Computed values

We ran hybrid DFT (HSE06) on phi-AgIn2 (I4/mcm) (+1.5% uniaxial strain along [001], other dimensions held) and found that its density of states within about 0.2 eV of the Fermi level is 0.346 states/eV per atom.
We ran PET-OMat-S (machine-learned potential) on Ni$_{2}$PdCo$_{3}$ (#10) and found that its volume is 11.7 Å³ per atom.